Computed values

CHCHCHCHC(CH)O on Ir(211) by rev-vdW-DF2 → Bader net charge Q_ads -0.72 e, ΔΦ (after minus before adsorption) at one adsorbate per 1.09 nm² -0.70 eV, wavenumber of the stiffest harmonic adsorbate mode 3059 cm^-1
wurtzite Al₀.₆₇Sc₀.₃₃N with 8.33% La on the cation sublattice, (0001)-oriented film at -3% biaxial strain, single Al₂₈Sc₁₆La₄N₄₈ special quasirandom structure by DFT-LDA (remark: the same calculation in r2SCAN+rVV10 missed its lab check) → basal-plane high-frequency permittivity ε_∞,11, 3 ∥ c 6.00, ε_∞,∥ 6.11
Hf(NMe2)4 adsorbed on bare Ge(100), with buckled dimers (p(2×2)), intact molecule, surface coverage 0.78 nm^-2 by RPA+rSE@PBEsol//r2SCAN+rVV10 (remark: not checked against measurements) → binding energy to the surface (negative if bound) -3.16 eV
wurtzite GaN, potassium-on-gallium substitution, total spin moment of 2 μB in the 0 charge state and 1 μB in the -1 charge state by HISS (remark: the spin is unsure; such barriers missed their lab check, and real ones can be far lower) → Marcus activation energy for electron capture by the defect in charge state 0 0.97 eV, hole capture barrier from Marcus theory (initial charge state -1) 0.23 eV
gas-phase dissociation TiCp(NH2) → Ti(NH2) + Cp by r2SCAN-D4//ωB97X-D3(BJ) (remark: not checked against measurements) → D_0 4.24 eV
initially pristine wurtzite-phase ZnO (101̄0) after 1 O → 2 F exchange at 3.0 O per nm², reaction O(surface) + F2(g) → 2 F(surface) + 1/2 O2(g), 1.34 nm² slab cell by r2SCAN+rVV10 (remark: not checked against measurements) → avg. reaction energy, zero to current coverage -4.85 eV
reaction Si2Cl6* → 2 SiCl3* on Si-terminated hexagonal MoSi2(10-11) by optB88-vdW//rev-vdW-DF2 (remark: not checked against measurements) → ΔE_rxn (species adsorbed separately) -0.78 eV
the reaction Ti(CH3CH(CH3)O)4* → Ti(CH3CH(CH3)O)3(CH3C(CH3)O)* + H* on Si-terminated C54-TiSi2(111) by optB88-vdW//rev-vdW-DF2 (remark: this method puts whole depositions too far uphill) → ΔE_rxn (species adsorbed separately) 0.60 eV